{"formula": "Y2CF2", "sg": "P-3m1", "case": "(11-20) surface, 9.1 Å film", "xc": "r2SCAN+D3(BJ)", "computed band gap [eV]": 1.17}
{"formula": "RuAl8", "sg": "I4/mmm", "case": "(001) face, 7.8 Å slab", "xc": "HSE06", "computed band gap [eV]": 0.00}
{"formula": "Ta5Au", "sg": "Cmmm", "case": "(100) surface, 6.9 Å film", "xc": "HSE06", "computed band gap [eV]": 0.00}
{"formula": "Ti4GaGeN2", "sg": "P-6m2", "case": "(11-20) face, 6.0 Å slab", "xc": "PBEsol", "computed band gap [eV]": 0.00}
{"formula": "Ta7NbPb", "sg": "Imm2", "xc": "HSE06", "computed band gap [eV]": 0.00}
{"formula": "La3AgAl3Ge2", "sg": "P-62m", "case": "(10-10) face, 6.3 Å slab", "xc": "HSE06", "computed band gap [eV]": 0.00}
{"formula": "PbMn2I6", "sg": "C2/m", "case": "sheet, 1 monolayer", "xc": "LDA", "computed band gap [eV]": 1.59}
{"formula": "FeMnPtPd2Ni3", "sg": "Pm", "xc": "r²SCAN", "computed band gap [eV]": 0.00}
{"formula": "Pb2CdS3", "sg": "Imm2", "case": "(100) face, 8.4 Å slab", "xc": "HSE06", "computed band gap [eV]": 1.94}
{"formula": "Na4HgP2", "sg": "R-3m", "xc": "optB88-vdW", "computed band gap [eV]": 0.89}
{"formula": "ordered Ge0.5Si0.5C", "sg": "Ama2", "case": "(100) face, 10.6 Å slab", "xc": "r²SCAN", "remark": "doubtful: the cells may differ in a second way, such as a distortion that only some of them made, so their differences needn't come from the stated change", "computed band gap [eV]": 0.00}
{"formula": "CdPbAsSb", "sg": "Cm", "xc": "HSE06", "computed band gap [eV]": 0.00}
{"formula": "Nb3Au", "sg": "P4/mmm", "case": "(110) face, 7.1 Å slab", "xc": "HSE06", "computed band gap [eV]": 0.00, "lab value": "bulk Nb3Au (A15, Pm-3n): band gap 0 eV (a metal, no gap)"}
{"formula": "aluminum monotelluride (AlTe)", "sg": "C2/m", "case": "sheet, 2 ML", "xc": "HSE06@PBE", "computed band gap [eV]": 2.33}
{"formula": "LiYCu2P2", "case": "(10-10) film, ~14 Å thick", "xc": "rMS-RPBEl", "computed band gap [eV]": 0.00}
{"formula": "RbHgBiBr6", "sg": "P312", "case": "(11-20) surface, 14.6 Å film", "xc": "HSEsol", "computed band gap [eV]": 3.59}